When Ga2MgS4 in P-42m, tetragonal is calculated with DD-r²SCANH, the calculated smallest direct gap is 3.952 eV.

We ran HSE on Er3InN in Pm-3m and found that its density of states within about 0.2 eV of the Fermi level is 0.327 states/eV per atom, its spin polarisation near the Fermi level is -1.99 % and its largest spin moment on one atom is 3.010 μB.

When ω-Zr is calculated with PBEsol+SOC, the density of states within about 0.2 eV of the Fermi level is 1.018 states/eV per atom and the mean Fermi velocity is 3.174 10⁵ m/s.

We ran r²SCAN on AgBaO2 in P4/mmm, tetragonal and found that its volume is 16.7 Å³/atom.

When As3GaP2Sb4 in I-4m2, tetragonal is calculated with r²SCAN, the density of states within about 0.2 eV of the Fermi level is 0.318 states/eV per atom.

When Ca2CdO6Se in R-3, rhombohedral is calculated with r²SCAN, the mean electron mass is 0.48 m_e.

When Y8Si5C in I-4 (-1.2% biaxial strain in the (001) plane) is calculated with GGA-PBEsol, the density of states within about 0.4 eV of the Fermi level is 0.426 states/eV per atom, the energy relative to the unstrained cell is 4.073 meV/atom and the mean in-plane stress, positive in tension is -2.459 GPa.

We ran MACE-MPA-0 (machine-learned potential) on AgSScSe in Cm, monoclinic (-2% biaxial strain in the (010) plane) (remark: without LO-TO splitting) and found that its top optical phonon is 278 cm-1.